r2SCAN+rVV10 run on Ba4 Cl3 H4 I1 (No. 99) finished: lowest Γ-point optical vibrational wavenumber = 31 cm⁻¹, average frequency of the IR-active modes = 113 cm⁻¹
r2SCAN+rVV10 run on Au3 Rb1 Te2 (No. 164) finished: lowest Γ-point optical vibrational wavenumber = 20 cm⁻¹, highest zone-centre phonon wavenumber with the longitudinal-optical (LO) correction = 207 cm⁻¹